DFT results

formula & space group & case & theory & remark & surface energy γ [J m⁻²] \\
\hline
(112̄2)-oriented hexagonal Nb₂S₃ surface & P6₃22 & - & r2SCAN meta-GGA & may be polar & 1.38 \\
(110)-oriented tetragonal O₉Sn₂Sr₅ surface & P4₂/mnm & - & r2SCAN meta-GGA & - & 1.02 \\
(114)-oriented tetragonal Al₄CoGaNiZr surface & I4mm & - & r2SCAN meta-GGA & - & 1.76 \\
(310)-oriented monoclinic As₄₂MoOsRe₁₆ surface & Cm & - & r²SCAN+rVV10 & - & 1.32 \\
Lu2WO6 & P2/c & (21-1) surface & r2SCAN meta-GGA & - & 1.07 \\
HfTaC2 & P4/mmm & (001) surface & r2SCAN meta-GGA & - & 1.85 \\
(010)-oriented orthorhombic samarium fluoride surface & - & - & r2SCAN meta-GGA & - & 0.69 \\
Rb2Hf5TaN9 & Cm & (101) surface & r2SCAN meta-GGA & - & 1.21 \\
Ta3W5Mo4 & C2/m & (010) surface & DFT (PBEsol) & - & 3.29 \\
(112)-oriented tetragonal AlGa₂Mn₅ surface & I4/mmm & - & r2SCAN meta-GGA & - & 1.57 \\
(100)-oriented tetragonal CaHf₂O₆Sr surface & P4₂/nmc & - & r²SCAN+rVV10 & - & 1.52 \\
(0001)-oriented trigonal Ga₂N₃Ti₄ surface & P3̄m1 & - & r2SCAN meta-GGA & - & 1.07 \\
Y7Ga16Sb & Cm & (111) surface & r2SCAN meta-GGA & - & 0.93 \\
Y2RuTe2 & P-3m1 & (10-12) surface & r²SCAN+rVV10 & - & 0.26 \\
(001)-oriented tetragonal Pt₂W₅ surface & I4/mmm & - & r2SCAN meta-GGA & - & 2.42 \\
(100)-oriented orthorhombic Ag₂GeS₄Sr surface & I222 & - & r²SCAN+rVV10 & - & 0.45 \\
(001)-oriented orthorhombic Hg₂K₂MgS₄ surface & Ibam & - & r²SCAN+rVV10 & - & 0.40 \\
(001)-oriented orthorhombic MgPt₂Ti surface & Pmmn & - & r2SCAN meta-GGA & - & 1.44 \\
(111)-oriented orthorhombic F₂GeO surface & Pnma & - & r²SCAN+rVV10 & - & 0.38 \\
(112̄0)-oriented rhombohedral Ge₂In₂SeTe surface & R3m & - & r²SCAN+rVV10 & - & 0.78 \\
(0001)-oriented trigonal IrNaS₂ surface & P3̄m1 & alternative slab cut & r2SCAN meta-GGA & may be polar & 1.20 \\
CrSn6Ge6Te13 & P1 & (100) surface & r2SCAN meta-GGA & perhaps lowered by a distortion & 0.23 \\
(001)-oriented monoclinic FGa₂H₂NO₈Sr₆ surface & C2 & - & r2SCAN meta-GGA & - & 0.87 \\
(102̄)-oriented monoclinic Al₂Ca₃Li₂Mg₂N₆ surface & P2₁/c & - & r²SCAN+rVV10 & - & 1.16 \\
(101)-oriented tetragonal AgIn₂TiZr₄ surface & I4/mcm & - & r2SCAN meta-GGA & - & 1.58 \\
(130)-oriented tetragonal Cu₄MgSc₄Zn surface & P4/m & - & r2SCAN meta-GGA & - & 1.34 \\
BaIn2O4 & Pnma & (001) surface & r2SCAN meta-GGA & - & 1.03 \\
CuGaSi2O6 & C2/c & (11-1) surface & r2SCAN meta-GGA & - & 0.65 \\
(001)-oriented tetragonal Hg₂Nb₅Te₂ surface & I4/mmm & alternative slab cut & r²SCAN+rVV10 & - & 0.38 \\
(202̄3)-oriented hexagonal OsRe₃Sc₂ surface & P6₃/mmc & - & r2SCAN meta-GGA & - & 2.81 \\
(201)-oriented cubic GeTa surface & P2₁3 & - & r2SCAN meta-GGA & - & 2.06 \\
LiPtZn2 & F-43m & (211) surface & r²SCAN+rVV10 & - & 1.36 \\